Calculations on dissolved Sn in cubic Ni₃Si [#221] (rich limits set by the pure elements or spontaneous vacancies, ignoring other compounds) with r²SCAN (remark: this method missed its lab check; this route is in doubt) yield an equilibrium activation energy of diffusion by Ni vacancies, from its most stable site (Ni-rich) of 4.40 eV and an equilibrium activation energy of diffusion by Ni vacancies, from its most stable site (Si-rich) of 1.71 eV.